First-principles data

r2SCAN+D4 run on hexagonal Hf2SeBr2 (space group #194) finished: exfoliation energy normalised by in-plane area = 13.0 meV/Å²
rev-vdW-DF2 run on tetragonal RbK2I2 (space group #129) finished: exfoliation energy normalised by in-plane area = 12.9 meV/Å², ionisation energy of a free-standing layer = 2.39 eV, net sheet magnetisation of a free-standing layer = 0 μB per nm², calculated Eg(monolayer) − Eg(bulk) = 0.00 eV, vacuum level difference across the freestanding monolayer = 0.00 eV
r2SCAN+rVV10 run on SnS2 (space group P63/mmc) finished: exfoliation energy normalised by in-plane area = 19.5 meV/Å², ionisation energy of a free-standing layer = 6.69 eV, net sheet magnetisation of a free-standing layer = 0 μB per nm², calculated offset of the lowest direct gap above the band gap Eg in a free-standing single layer = 0.33 eV, calculated Eg(monolayer) − Eg(bulk) = 0.66 eV
r2SCAN+rVV10 run on rhombohedral BiSiSe3 (space group #148) finished: exfoliation energy normalised by in-plane area = 15.9 meV/Å²
r2SCAN+rVV10 run on trigonal antimony telluride iodide (SbTeI) (space group #156), orbitals: I Sb Te finished: exfoliation energy normalised by in-plane area = 17.0 meV/Å², I s contribution to the monolayer valence band maximum = 0.00 %, I p contribution to the monolayer valence band maximum = 33 %, Sb s contribution to the monolayer valence band maximum = 16 %, Sb p contribution to the monolayer valence band maximum = 4 %, Te s contribution to the monolayer valence band maximum = 0.00 %
r2SCAN+rVV10 run on monoclinic Sb4Te3Se3 (space group #8) finished: exfoliation energy normalised by in-plane area = 19.5 meV/Å²
r2SCAN+rVV10 run on monoclinic KSn4S8 (space group #12) finished: exfoliation energy normalised by in-plane area = 17.5 meV/Å²
r2SCAN+D4 run on rhombohedral W4S9 (space group #160) finished: exfoliation energy normalised by in-plane area = 11.7 meV/Å², ionisation energy of a free-standing layer = 6.06 eV, net sheet magnetisation of a free-standing layer = 0 μB per nm², calculated offset of the lowest direct gap above the band gap Eg in a free-standing single layer = 0.00 eV, calculated Eg(monolayer) − Eg(bulk) = 0.01 eV